LiCsSe [No. 129]; GW (G₀W₀@PBE); computed band gap 3.88 eV